- D022 niobium trialuminide (I4/mmm), point defect Rh_Al (site 2 of 2), 1 in 27: r2SCAN+SOC density of states within about 0.4 eV of the Fermi level 0.338 states/eV per atom
- MgIr2O6 (P42/mnm), point defect V_Ir^{0}, 36-atom cell: HSEsol density of states within about 0.4 eV of the Fermi level 0.223 states/eV per atom
- Hf5TiN6 (P2/m), point defect Ti_Hf^{0} (site 3 of 3), 24-atom cell: r²SCAN density of states within about 0.4 eV of the Fermi level 0.342 states/eV per atom
- Mg2YPd4Sn (R-3m), point defect V_Mg^{0}, 32-atom cell: r²SCAN density of states within about 0.4 eV of the Fermi level 0.356 states/eV per atom
- ordered ScP0.5As0.5 (R-3m), point defect Li_i^{0}, 28-atom cell: HSE06 density of states within about 0.4 eV of the Fermi level 0.113 states/eV per atom
- HfTiZnGa (I-4m2), point defect Zn_Ti^{0}, 32-atom cell: HSE06 density of states within about 0.4 eV of the Fermi level 0.515 states/eV per atom
- Mo2V2S3Te5 (P3m1): r²SCAN density of states within about 0.4 eV of the Fermi level 0.224 states/eV per atom, spin polarisation near the Fermi level 3.74 %, largest spin moment on one atom 1.117 μB
- La6BiAs3Te2 (P-1): r2SCAN+SOC density of states within about 0.4 eV of the Fermi level 0.383 states/eV per atom
- Y4Rh3Pd (P4/mmm), Pt substituting for Rh (site 3 of 3), 1 in 12: HSE06 density of states within about 0.4 eV of the Fermi level 0.450 states/eV per atom
- Mg3Y3IrPt2 (P31m): r2SCAN+SOC density of states within about 0.4 eV of the Fermi level 0.622 states/eV per atom
- Heusler Co2MnGa (Fm-3m): PBEsol density of states within about 0.4 eV of the Fermi level 0.704 states/eV per atom, spin polarisation near the Fermi level 59.40 %, largest spin moment on one atom 2.636 μB; vs expt.: ordered moment = 3 μB (L21, for Mn)
- WPd6Zn (P4/mmm), neutral W vacancy, 32-atom cell: PBEsol density of states within about 0.4 eV of the Fermi level 0.695 states/eV per atom